{"formula": "low-density amorphous structure of InGaZnO4 at 4.75 grams per cubic centimetre", "case": "hydroxyl's H at interstitial H (charge -1; with two electrons trapped on metals)", "xc": "r²SCAN", "remark": "such values missed their lab check, which had only other elements; a learned potential made the glass; some sites may ionize in a larger cell; some sites include a lasting rearrangement of the glass; most sites are probably less stable than at charge +1", "size of the quadrupole coupling C_Q of ²H (mean over the 5 sites where its O is bonded to 1 In, 1 Ga and 1 Zn) [MHz]": 0.284, "avg. absolute ²H QCC (C_Q, 6 sites, attached O bonded to 1 In + 1 Zn) [MHz]": 0.257, "avg. absolute ²H QCC (C_Q, 3 sites, attached O bonded to 1 In + 2 Zn) [MHz]": 0.289}
{"formula": "non-crystalline In–Ga–Zn oxide with [In]:[Ga]:[Zn] = 1:3:6", "case": "hydroxyl's H at interstitial H (charge +1)", "xc": "r²SCAN", "remark": "such values missed their lab check, which had only other elements; a learned potential made the glass; some sites aren't minima in HSE06; some sites include a lasting rearrangement of the glass", "size of the quadrupole coupling C_Q of ²H (mean over the 3 sites where its O is bonded to 3 Zn) [MHz]": 0.195}